DFT results

CaCu2Se2 (P-3m1); HSE; calculated minimum direct energy gap: 1.88 eV